Simulation summary

Compound & Symmetry & Case & Functional & Result \\
\hline
V$_2$Mo$_2$Si$_7$Ge & Cm & - & AM05 & D(E) averaged from about 0.4 eV below to about 0.4 eV above E$_F$ 0.321 states/eV per atom \\
NbMoSe$_2$Te$_2$ & Cm & - & LDA+SOC & D(E) averaged from about 0.2 eV below to about 0.2 eV above E$_F$ 0.689 states/eV per atom \\
L12 MnNi$_3$ & - & Pt on the Ni site, sublattice concentration 1/24 & DFT-PBEsol & D(E) averaged from about 0.4 eV below to about 0.4 eV above E$_F$ 1.134 states/eV per atom; DOS spin polarization near E$_F$ 16.83 %; net μ$_{spin}$ per cell 36.92 μ_B; maximum local spin moment 3.075 μ_B \\
Heusler TiCu$_2$Al & - & Ni on the Al site, sublattice concentration 1/8 & DFT-PBEsol & D(E) averaged from about 0.4 eV below to about 0.4 eV above E$_F$ 0.420 states/eV per atom \\